Calculated properties

[r2SCAN] indium monophosphide (F-43m, No. 216), [111] tensile test at a constant confining pressure of 4 GPa, other stresses relaxed, stress and strain measured from the hydrostatically compressed state (remark: past the first instability in r2SCAN): H(ε = 17.5%) − H(ε = 0) in tension = 248.2 meV/atom, H(ε = 20%) − H(ε = 0) in tension = 310.7 meV/atom, H(ε = 22.5%) − H(ε = 0) in tension = 373.2 meV/atom
[r2SCAN] elemental silicon (Fd-3m, No. 227), [100] tensile test at a constant confining pressure of 4 GPa, other stresses relaxed, stress and strain measured from the hydrostatically compressed state: H(ε = 15%) − H(ε = 0) in tension = 196.2 meV/atom, H(ε = 17.5%) − H(ε = 0) in tension = 265.7 meV/atom, H(ε = 20%) − H(ε = 0) in tension = 343.9 meV/atom, H(ε = 22.5%) − H(ε = 0) in tension = 428.7 meV/atom, H(ε = 25%) − H(ε = 0) in tension = 516.8 meV/atom, H(ε = 27.5%) − H(ε = 0) in tension = 603.8 meV/atom